Calculated properties

Formula, Symmetry, System, Theory, Remark, Surface energy σ [J m-2]
Cu5Al(10-10) surface, No. 189, slab thickness = 15.3 Å, r2SCAN+D4, -, 2.16
Y6ZnSe5(010) surface, No. 12, slab thickness = 12.1 Å, HSE06, doubtful: it includes the strain energy of another functional's geometry, 0.88
Au5Cu(110) surface, No. 123, slab thickness = 4.0 Å, AM05, -, 1.49
tysonite-type bismuth trifluoride(0001) surface, -, slab thickness = 7.2 Å, SevenNet-0 (machine-learned potential), -, 0.31
Ag2PbMnCl6(10-10) surface, No. 148, slab thickness = 7.7 Å, PBEsol, -, 0.11
Ag2Cu7(11-20) surface, No. 162, slab thickness = 9.1 Å, EAM (force field), -, 1.39
YMn2B2, I4/mmm, "(100) surface, 5.1 Å film", r2SCAN, doubtful: it includes the strain energy of another functional's geometry, 2.33
Rh2AgSn2(100) surface, No. 127, slab thickness = 11.3 Å, PBEsol, -, 1.68
AuCuF6, P21/c, "(010) surface, 5.5 Å film", PBEsol, -, 0.44
Pb4SnSSe4(110) surface, No. 87, slab thickness = 13.5 Å, LDA, doubtful: it includes the strain energy of another functional's geometry, 0.42
Mn2IrAl(110) surface, No. 216, slab thickness = 8.3 Å, MACE-MPA-0 (machine-learned potential), -, 1.91
ScCoP(010) surface, No. 62, slab thickness = 9.3 Å, vdW-DF-cx, doubtful: it includes the strain energy of another functional's geometry, 2.41
SrV2O6 (strontium metavanadate), No. 12, "(010) surface plane, slab thickness = 3.6 Å", r2SCAN, -, 0.55
Sc3CoIn2(110) surface, No. 123, slab thickness = 4.5 Å, r2SCAN, -, 1.27
LaRhSn3(100) surface, No. 107, slab thickness = 4.7 Å, HISS+SOC, doubtful: it includes the strain energy of another functional's geometry, 0.94
TaNiGa, P-62m, "(10-10) surface, 21.7 Å film", HISS, doubtful: it includes the strain energy of another functional's geometry, 3.04